Computed values

Calculations on a Ga atom (bonded to 4 O at 1.79 to 1.94 Å) in amorphous InGaZnO4 of low density (4.75 g/cm³) (defect-free, quenched sample 5) with r2SCAN meta-GGA (remark: such values missed their lab check; a learned potential made the glass; the sign means little, as η is near 1) yield a ⁷¹Ga quadrupole coupling constant (C_Q) of 22.6 MHz and an EFG asymmetry parameter η of 0.92.